First-principles data

Crystal, Space group, Method, Result
TaPd₇ intermetallic, Fm3̄m, PBEsol, enthalpy of formation -0.27 eV/atom
In₂SeS, R3m, PET-OMat-S+D3(BJ) (machine-learned potential), G_VRH 10.99 GPa; VRH Young's modulus 29.18 GPa; C11 72.19 GPa; C12 21.18 GPa; C13 12.32 GPa; C33 35.55 GPa